Simulation summary

Formula, Symmetry, Functional, Remark, Formation energy [eV per atom], measured
Al4NP2As, Pm, r2SCAN, -, -0.73, -
TlNaRb2I4, P2/m, LDA, -, -1.45, -
HgGa4P4Se, R3m, SCAN, doubtful: it includes the strain energy of another functional's geometry, -0.38, -
ZnCuNiLu, R3m, PET-OMat-S (machine-learned potential), -, -0.33, -
Li2SiS3, Imm2, PBEsol, -, -1.05, -
AlCdCrF6, P312, r2SCAN, -, -2.42, -
ordered MgS0.2Se0.8, Immm, WC, doubtful: it includes the strain energy of another functional's geometry, -1.32, -
CuMg3Ca2, R-3m, HSE06, doubtful: it includes the strain energy of another functional's geometry, -0.06, -
TaLiF6, Fm-3m, PBEsol, -, -3.25, -
Cs2S, Fm-3m, PET-OMat-S+D3(BJ) (machine-learned potential), -, -1.13, "Cs2S (Pnma): formation enthalpy -359.8 kJ/mol (single crystal, 298 K)"
AgAuSr2, P4/mmm, LDA, -, -0.48, -
AgCuTlCsBr3Cl, P1, SOGGA, doubtful: it includes the strain energy of another functional's geometry, -0.84, -
Sr2Ga2Al2TeS7, Cm, r2SCAN, -, -1.45, -
KAg2YCl6, R-3, rVV10, -, -1.66, -
Al2GaBN4, I-4, PET-OMat-S (machine-learned potential), -, -1.00, -
In2Al2N3P, Pmm2, r2SCAN, -, -0.57, -